First-principles data

According to r²SCAN+U, monoclinic lanthanum cobalt manganite (space group C2/m) has a ρ of 6.87 g cm⁻³.